| formula | symmetry | case | theory | density of states within about 0.4 eV of the Fermi level [states/eV per atom] |
|---|---|---|---|---|
| MgAu8Al2 | P-1, triclinic | neutral Mg-on-Al antisite defect (Mg_Al), 33-site supercell | BEEF-vdW | 0.255 |
| YNiSi | I41md, tetragonal | Co substitutional on Ni (Co_Ni), 1 in every 10 substituted | HSE | 0.516 |